Simulation summary

formula	case	theory	remark	result
α-cristobalite SiO<sub>2</sub>(101) functionalized with 4.9 NH<sub>2</sub> groups per square nanometer	reaction N-H* + SiCl4 → N-SiCl3* + HCl (first ligand exchange), in-plane supercell area of 1.63 nm²	r2SCAN+rVV10	this method missed its lab check on barriers; the surface is metastable, as it has a lower form	activation barrier (from the adsorbed state) 0.28 eV; transition-state energy (relative to the separated reactants) -0.14 eV; reverse barrier (from the adsorbed products) 0.18 eV; overall barrier (largest rise from any state to a later one, desorption included) 0.33 eV
H-terminated Si(100)-(2×1), one H per surface dimer atom	reaction Si-H* + MoOCl4 → Si-(MoOCl4·H)*, A = 1.18 nm² per cell	optB88-vdW//r2SCAN+rVV10	r2SCAN+rVV10 missed its lab check on barriers; an electron probably moves on adsorption	activation barrier (from the adsorbed state) 0.77 eV